compound; case; method; Mo-O Wiberg bond order (bond to the leaving group); intrinsic atomic orbital (IAO) charge on the Mo center [e]; IAO charge on the leaving O [e]
TS for Mo-O bond rupture in MoO₂(OH)-OMoO₂OH (cluster model of MoO₃) by aqueous OH⁻; "2 further explicit waters, etchant at 1 mol/L, hydrolysis; at this point: Mo-O breaks"; ωB97M-V/SMD//B3LYP-D4; 0.06; 1.93; -0.80